Calculated properties

Ba$_2$MgS$_2$I$_2$ (I4/mmm); SevenNet-0 (machine-learned potential); arithmetic mean of the Voigt and Reuss shear moduli 12.70 GPa; modulus of elasticity (Hill average) 33.11 GPa; C11 53.65 GPa; C12 30.15 GPa; C13 15.78 GPa; C33 34.92 GPa
NbVMo$_2$ (Fm-3m); PET-OMAD-S (machine-learned potential); arithmetic mean of the Voigt and Reuss shear moduli 54.44 GPa; modulus of elasticity (Hill average) 150.1 GPa; C11 328.6 GPa; C12 145.8 GPa; C44 37.96 GPa; polycrystalline Poisson's ratio ν (Hill average) 0.379